First-principles data

AlI adsorbed on Al/Rh-terminated RhAl(110)
functional: rev-vdW-DF2
adsorption-induced change in zero-point energy: 0.04 eV
total net Bader charge summed over the adsorbate atoms: 0.91 e
ΔΦ upon adsorption (1 adsorbate per 1.01 nm²): 0.15 eV
highest harmonic vibrational frequency of the adsorbate: 444 cm^-1

a free-standing (010) film of 6 cation layers cut from monoclinic (P21/c) HfO2, with 2 NH3 taken up on each face per 26 Å² cell
functional: HSE06 on r2SCAN+rVV10 geometries
remark: not checked against measurements; sensitive to the arrangement of H
vacuum-level difference ΔE_vac between the two sides (absolute value): 0.01 eV
ionisation energy minus that of the adsorbate-free film (taken from the bulk valence band edge, mean of both sides): -3.65 eV

beta-silicon nitride, point defect Ir_{i}, charge -1
functional: r²SCAN
Bader effective charge of an individual N atom at a distance of 2.9 Å from the defect center: -2.31 e
Bader effective charge of an individual N atom at a distance of 3.0 Å from the defect center: -2.31 e
Bader effective charge of an individual N atom at a distance of 3.1 Å from the defect center: -2.31 e
average net Bader charge of 2 silicon atoms at a distance of 3.2 Å from the defect centre: 3.07 e
Bader effective charge of an individual Si atom at a distance of 3.3 Å from the defect center: 3.08 e
Bader effective charge of an individual N atom at a distance of 3.3 Å from the defect center: -2.32 e

wurtzite-type Al0.67Sc0.33N with boron substituted on 8.33% of the cation sites, (0001) film at -1% biaxial strain, one quasi-random Al28Sc16B4N48 cell, uniform polarization reversal through the layered hexagonal structure
functional: r2SCAN+rVV10
volume per cation at the transition state: 20.39 Å^3
axial ratio c/a of the saddle-point configuration: 1.420
computed energy band gap (at the transition state): 1.80 eV

scission of surface-bound Ru(C2H5)(CO) into surface-bound Ru(C2H5) and CO on Ru(0001)
functional: optB88-vdW//rev-vdW-DF2
remark: this method puts whole depositions too far uphill
reaction energy with each species adsorbed separately: -0.13 eV

monoclinic (P21/c) ZrO2 with Ba on 6.25% of the cation sites and compensating vacancies on 3.12% of the O sites, clamped to the polar phase's (111) plane at 0% biaxial strain, in its own lowest orientation, one quasi-random Zr30Ba2O62 cell
functional: r2SCAN+rVV10
remark: not checked against measurements; the monoclinic phase is strongly distorted
mean strain-clamped static permittivity, electronic plus ionic: 22.3
clamped static out-of-plane κ for a long axis about 55° and a 2-fold axis about 55° to the film normal, the normal lying in the obtuse angle: 24.7
one third of the trace of the optical dielectric tensor: 5.01
smallest principal component of the clamped static dielectric tensor: 20.1
middle principal static relative permittivity at fixed strain: 21.4
greatest principal value of the static relative permittivity tensor at zero strain change: 25.3

H* + TiBr2* → HBr* + TiBr* on Al-terminated Al3Ti(110)
functional: harmonic transition-state theory on optB88-vdW//rev-vdW-DF2
remark: the same calculation in rev-vdW-DF2 missed its lab check on barriers; the program warned about an electronic state
log10(k_rev/s⁻¹) at 300 °C, per site at unit coverages: 10.8

iridium (Fm-3m), free-standing [110] nanowire (d = 0.63 nm), 6 atoms per repeat
functional: PBEsol + non-self-consistent spin-orbit coupling on rescaled r2SCAN geometries
remark: the relaxation wasn't fully converged; functionals differ widely on its moments
g(EF), electronic density of states per atom at the Fermi level: 1.86 states/(eV atom)